DFT results

crystal & space group & system & theory & remark & result \\
\hline
unmodified (-111) face of monoclinic-phase HfO₂ & - & reaction Hf* + 2 In(CH3)3(g) → [2 In in Hf's place, with 2 CH3 adsorbed]* + Hf(CH3)4(g) at a top Hf atom (originally bonded to 6 O), lateral cell area of 1.31 nm² & rev-vdW-DF2//r2SCAN+rVV10 & not checked against measurements & energy change of the conversion reaction 2.93 eV \\
corundum (Al₂O₃) & - & Hᵢ-C_O pair, most stable geometry for each charge state & r2SCAN & the supercell may bias an open shell's anisotropy; not checked against measurements & lowest eigenvalue of the elastic dipole tensor in charge state 0 (positive for lattice expansion) 5.3 eV; P_2 (q = 0), elastic dipole tensor eigenvalue with P_1 ≤ P_2 ≤ P_3 (positive for expansion) 6.4 eV; largest principal value of the elastic dipole tensor in charge state 0 (positive for lattice expansion) 19.0 eV \\
silyl-transfer reaction Ga(CH₃)₃ + SiHCl₃ → Ga(SiCl₃)(CH₃)₂ + CH₄ in the gas phase & - & - & ωB97M-V//ωB97X-D3(BJ) & - & Eckart tunneling coefficient of the highest-lying transition state at 100 °C 4.2; Eckart tunneling coefficient of the highest-lying transition state at 200 °C 2.2; Eckart tunneling coefficient of the highest-lying transition state at 300 °C 1.7; Eckart tunneling coefficient of the highest-lying transition state at 400 °C 1.5 \\
TiAl & P4/mmm, No. 123 & free-standing 0.45 nm diameter [001] nanowire, indices of the four-atom cell, 4 atoms per repeat, as Al2Ti2 & r2SCAN & - & fractional coordination loss 1 − ⟨Z⟩/Z_bulk of the ideal cut (neighbors within 3.37 Å) 58 %; fraction of undercoordinated atoms in the ideal bulk-cut structure 100 % \\
PF₂O(ads) → PFO(ads) + F(ads) on the Rh(111) surface & - & - & rev-vdW-DF2 & this method missed its lab check & activation barrier relative to the adsorbed reactant 1.16 eV \\
polar orthorhombic ZrO₂ (space group Pca2_1) with 3.12% of the cations replaced by Al and 3.12% by Ta & - & σ = 0, one Zr₃₀AlTaO₆₄ SQS supercell, coherent polarization reversal with polar/spacer layer exchange & PBEsol & not checked against measurements; another path to the same state is lower & ferroelectric switching barrier 81.4 meV per formula unit \\
amorphous oxide of In and Zn in the atomic ratio 5:1 & - & In atom (bonded to 5 O; 3.39 Å from the defect) at an O vacancy (charge +2; the missing O was bonded to 3 In and 1 Zn; nearest metals Zn at 2.5 Å, In at 2.6 Å, In at 2.7 Å, In at 2.7 Å and In at 3.0 Å) & HSE06 on r2SCAN geometries & such values missed their lab check, which had only other elements; a learned potential made the glass & quadrupole coupling constant C_Q of ¹¹⁵In -265 MHz \\
amorphous In-Ga oxide (In:Ga = 1:5) & - & Ga atom (neighbours O at 1.85, 1.88 and 1.90 Å; nearest metal Ga at 3.18 Å; 2.13 Å from the defect) with the most spin in its sphere at interstitial H (charge 0; as a hydroxyl; nearest metals Ga at 2.1 Å, Ga at 2.4 Å, In at 2.7 Å, Ga at 2.7 Å and Ga at 3.3 Å) & r2SCAN & a learned potential made the glass; this form is never the stable one in HSE06 & integrated s spin density within the atom's PAW sphere 0.145 electrons; p component of the local spin magnetization in the PAW sphere 0.118 electrons; d-orbital spin population in the atom's PAW sphere 0.010 electrons \\
gaseous SiEtF⁻ & - & doublet, anion of: ethylfluorosilicon & ωB97X-D3(BJ) & - & vibrational zero-point energy 1.806 eV \\
the aqueous cleavage of the Si-O bond of Si(OH)3-OSi(OH)3 (a cluster model of SiO2) by acid hydrolysis with H3O⁺ & - & 1 further explicit water, etchant at 1 mol/L, associative path & DLPNO-CCSD(T)/CBS//B3LYP-D4 plus ωB97M-V/SMD solvation & this method missed its lab check; with so few waters the separated reactants lie too high, so the etchant seems too reactive & Δ‡G at 25 °C (greatest increase from the reactants or any preceding local minimum) 87.4 kJ mol⁻¹; lg(k/s⁻¹) per bond from Eyring theory at 25 °C and c(etchant) = 1 mol/L -2.5 \\
gas-phase reaction [Lu(OtBu)3]2 → 2 Lu(OtBu)3 & - & - & a collision-limit estimate on ωB97M-V//PBE0-D3(BJ) & not checked against measurements & log10 of the upper-bound first-order rate constant (s⁻¹) in the high-pressure limit at 200 °C -13.1; log10 of the upper-bound first-order rate constant (s⁻¹) in the high-pressure limit at 300 °C -6.7; log10 of the upper-bound first-order rate constant (s⁻¹) in the high-pressure limit at 400 °C -2.1 \\
RuH(PF2)(PF3)2 adsorbed on Ru(0001) & - & - & rev-vdW-DF2 & this method missed its lab check & ΔE_form (ref. Ru(s), HF(g), PH₃(g), H₂(g)) -8.23 eV \\
a-In-Ga-Zn-O (In:Ga:Zn = 3:1:2) containing an H_i defect & - & N = 168 atoms, sample 6, E_F − E_CBM = 0, with respect to ½H₂ & HSE06 (relaxed in HSE06) & a learned potential made the glass; the activation energy is too high, to judge by measurements; the highest saddle's energy is only estimated; corrected for the glass's own relaxation & E_f + E_m (lowest formation energy, long-range migration barrier), q = +1 0.01 eV \\
bare Cu(111) & - & one impact of a neutral 5 eV F atom, incident along the normal, aimed at a point 0.1 Å from the highest Cu atom, on a line that passes 0.10 Å from Cu at the top and 1.36 Å from Cu 2.1 Å below the top, slab at 0 K, depths below the host's highest atom, negative above it & r2SCAN molecular dynamics & the total energy wasn't well conserved; one trajectory, not a mean & total kinetic energy of the slab atoms after 1.1 fs 0.00 eV; total kinetic energy of the slab atoms after 8.4 fs 0.01 eV; total kinetic energy of the slab atoms after 15.2 fs 0.00 eV; total kinetic energy of the slab atoms after 20.1 fs 1.30 eV; total kinetic energy of the slab atoms after 29.2 fs 4.90 eV; total kinetic energy of the slab atoms after 40.9 fs 2.53 eV \\
gaseous GeCl2(NH2)2 & - & name: diaminodichlorogermane & ωB97M-V//ωB97X-D3(BJ) & - & N 2p character of the orbital vacated on vertical ionization 86 %; Cl 3p character of the orbital vacated on vertical ionization 12 %; r_rms of the orbital vacated on vertical ionisation 1.9 Å \\
gas-phase ion-pair formation e⁻ + MoCl(OEt) → Mo(OEt)⁺ + Cl⁻ + e⁻ & - & - & B2GP-PLYP-D3(BJ)//ωB97X-D3(BJ) & not checked against measurements & thermochemical threshold E_th(0 K) 7.80 eV \\
Ba-alloyed SrTiO₃ perovskite with 3 Ba on the Sr sublattice per 4 formula units & - & lowest arrangement found, (111) film clamped to the lattice of SrRuO3, space group Pm, pseudocubic axes a ≤ b ≤ c, single domain at 0 K and fixed strain & LDA & the same calculation in r2SCAN+rVV10 missed its lab check; for one orientation of the dopants; seems to include a switch that may be irreversible; the cell is polar, so this may be a frozen ferroelectric's response; r2SCAN+rVV10 missed a lab check of how strain shifts anatase's soft mode; omits the quantum motion that keeps real SrTiO3 non-polar & out-of-plane induced polarization at 1 MV/cm (softer sense) 45.01 μC cm⁻²; energy density ∫E dP on charging to 1 MV/cm in the softer of the two out-of-plane directions 4.40 J/cm³ \\
gaseous ZrCl3(StBu) & - & name: (tert-butanethiolato)trichlorozirconium & PBE0-D3(BJ)//ωB97X-D3(BJ) & not checked against measurements & IP_vert 9.20 eV; adiabatic ionization energy 8.78 eV; VEA 1.21 eV; adiabatic EA 1.56 eV; vertical detachment energy (VDE) of the anion 1.86 eV \\
gas-phase electron-impact dissociative ionization CrO₂ + e⁻ → O⁺ + CrO + 2e⁻ & - & - & ωB97M-V//ωB97X-D3(BJ) & not checked against measurements & thermochemical threshold E_th(0 K) 18.84 eV \\
free-standing α-PbO₂-type (Pbcn) TiO₂(001) slab with 5 cation layers & - & indices in the a, b, c = 4.5, 5.5, 4.9 Å setting, adsorbate-free & HSE06 on r2SCAN+rVV10 geometries & not checked against measurements & surface formation energy (mean of both faces) 1.2 J m⁻²; absolute vacuum-level difference between the two surfaces 0.00 eV \\
H₂ adsorbed on the clean W(110) surface & - & non-dissociative adsorption, θ = 0.88 nm⁻² & RPBE & partly dissociated, with a bond stretched by over 18%; at best metastable, as a reacted form is lower in r2SCAN+rVV10 & min. d(H–W), adsorbate H to surface W 1.89 Å \\
the reaction TaBr5(g) + 9/2 SiH3N(CH3)2(g) → TaSi2(s) + 9/2 CH3NCH2(g) + 5/2 SiBr2(g) + 9 H2(g) & - & - & r2SCAN+rVV10//rev-vdW-DF2 & this method missed its lab check, putting depositions too far uphill & ΔE_el for the reaction 9.84 eV; Δ_rG at 200 °C, p_i = 1 bar for every gas 2.22 eV; Δ_rG at 300 °C, p_i = 1 bar for every gas 0.88 eV; Δ_rG at 400 °C, p_i = 1 bar for every gas -0.48 eV \\
NH₂/NH-terminated amorphous Si₃N₄ (4.3 NH₂/nm², 4.3 NH/nm²) & - & reaction [C2F3O2]* + Hf(NMe2)4 → NMe2* + [C2F3O2]Hf(NMe2)3 (Hf(NMe2)4 = tetrakis(dimethylamido)hafnium) at a full inhibitor layer of CF3COOH (bound by CF3COOH + NH2* → C2O2F3* + NH3; 3.4 per nm²), less one molecule per cell,, lateral cell area: 1.16 nm² & r2SCAN+rVV10 & not checked against measurements; its edge-sharing tetrahedra may be unusually reactive; one patch of a glass that a learned potential made; the slab has a lower form & final-state energy with products adsorbed, relative to reactants at infinite separation -1.43 eV; overall reaction energy, separated reactants to separated products -0.84 eV \\
vapor-phase oxidative addition (OA) step CuCl + N₂H₄ → Cu(NH₂)₂Cl & - & - & r2SCAN-D4//ωB97X-D3(BJ) & the same calculation in ωB97M-V missed its lab check on activation energies; spin-contaminated & singlet TS enthalpy relative to isolated reactants (T = 298 K) -76.6 kJ mol⁻¹ \\
gas-phase dissociative ionization e⁻ + GeMeI → GeMe⁺ + I + 2 e⁻ & - & - & PBE0-D3(BJ)//ωB97X-D3(BJ) & not checked against measurements & thermochemical threshold E_th(0 K) 9.97 eV \\
cyclo[C(CH)CCHCHCH] adsorbed on Si-terminated PtSi(011) (axes b < a < c) & - & - & rev-vdW-DF2 & - & net atoms-in-molecules (AIM) charge of the adsorbate -1.34 e; adsorbate-induced work function change, one adsorbate per 1.58 nm² -0.45 eV; upper end of the adsorbate's harmonic vibrational spectrum 3141 cm⁻¹ \\
gas-phase dissociation MeNO2 → NO2 + CH3 & - & parent molecule: nitromethane & PBE0-D3(BJ)//ωB97X-D3(BJ) & not checked against measurements & bond dissociation energy D_0 2.46 eV \\
t-phase ZrO₂ (P42/nmc) with 6.25% Y (cation-site basis) and 1.56% compensating O vacancies (O-site basis) & - & lattice-matched to the polar phase's (111) plane under +3% biaxial strain, own minimum-energy orientation, cation disorder from a single Zr₃₀Y₂O₆₃ SQS & r2SCAN & the same calculation in r2SCAN+rVV10 missed its lab check; the tetragonal cell is distorted, and is tetragonal only on average & energy relative to the monoclinic film 18.1 meV per formula unit \\
amorphous mixed oxide of indium, gallium and zinc in the atomic proportions 4:2:3 & - & O atom (of a hydroxyl; neighbours Zn at 2.02 Å (which has 4 O), Zn at 2.05 Å (4 O), In at 2.30 Å (6 O); H at 0.993 Å; 0.99 Å from the defect) at interstitial H (charge +1; as a hydroxyl; nearest metals Zn at 2.3 Å, Zn at 2.4 Å, In at 2.7 Å, In at 2.8 Å and Ga at 2.9 Å) & LAK ΔSCF on r2SCAN geometries & a learned potential made the glass; the structure isn't a minimum in HSE06; includes a lasting rearrangement of the glass; without the cell's charged background, about 0.2 eV higher per unit of positive charge & O 1s XPS binding energy shift vs. the mean over O atoms in the defect-free film 1.62 eV \\
densified vitreous SiO₂ & - & one triplet O2 molecule, at the bottleneck of one simulation cell, in a ring of 7 Si and 7 O, centered 1.87 Å from the nearest atom of the unperturbed glass, shortest O–O contact 2.36 Å & r2SCAN+rVV10 & the glass is a bond-switching model; the search can miss sites where the gas takes an electron or reacts & length of the diffusive jump over the energy barrier 5.4 Å; maximum displacement of any glass atom between the initial and final states of the hop 0.3 Å; single-hop migration barrier from the shallower site (coarser settings) 1.14 eV; diffusion barrier of that individual hop from its more stable site, with coarser settings 1.70 eV \\
dissociative electron attachment to gas-phase CO(OH)₂ yielding H⁻ and HOCO₂ & - & parent molecule: carbonic acid & PBE0-D3(BJ)//ωB97X-D3(BJ) & not checked against measurements & thermochemical threshold E_th(0 K) 3.86 eV \\
Mo(NtBu)2(NMe2)2 adsorbed on TiN(111), with a full layer of O in the places of the next N, and H on one O in three & - & non-dissociative adsorption, θ = 0.62 nm⁻² & r2SCAN+rVV10 & not checked against measurements; an idealized termination; at best metastable, as a reacted form is lower in r2SCAN+rVV10 & E_ad (negative values indicate attraction to the surface) -1.01 eV \\